Calculated properties

## Ca2Pd2Ge(011) (space group Fdd2)
r2SCAN results
specific surface energy: 0.99 J m⁻²

## Fe4Ni(001) (space group I4/m)
r2SCAN results
specific surface energy: 2.55 J m⁻²

## Mn2CoPb(101) (space group Imm2)
r2SCAN results
specific surface energy: 0.60 J m⁻²

## Ba3SrCa2Mo2O12 (space group P-4m2), (001) surface
r2SCAN results
specific surface energy: 1.01 J m⁻²

## cubic perovskite RbUO3(100)
r2SCAN results
remark: may be polar
specific surface energy: 0.89 J m⁻²

## AgTe5(011) (space group Cmcm)
r2SCAN results
remark: perhaps lowered by a distortion
specific surface energy: 0.20 J m⁻²

## C2Te2F6(100) (space group P2_1/c)
r2SCAN+D4 results
specific surface energy: 0.07 J m⁻²

## Ti2MnFe3(20-21) (space group P6_3/mmc)
r2SCAN results
specific surface energy: 2.53 J m⁻²

## FeAu3(001) (space group P4/mmm)
r2SCAN results
specific surface energy: 1.01 J m⁻²

## uzonite (tetraarsenic pentasulfide), (001) slab
r2SCAN+rVV10 results
specific surface energy: 0.19 J m⁻²

## Y3Ni2Si2(111) (space group Pbcm)
r2SCAN results
specific surface energy: 1.40 J m⁻²

## Th2CN(10-17) (space group R-3m)
r2SCAN results
specific surface energy: 1.17 J m⁻²

## orthorhombic calcium zirconium oxide(140) (space group Pnma)
r2SCAN results
specific surface energy: 1.44 J m⁻²

## Mg3ZnS4(230) (space group Pmn2_1)
r2SCAN results
specific surface energy: 0.59 J m⁻²

## Cd2Ge2As3P(001) (space group C2)
r2SCAN results
specific surface energy: 0.68 J m⁻²

## Tl2Sn2S5(010) (space group C2/c)
r2SCAN+rVV10 results
specific surface energy: 0.35 J m⁻²